DFT results

At the PBEsol level, Co2SiGe [No. 4] shows an average distance from the Co site to its 13 nearest neighbors of 2.562 Å.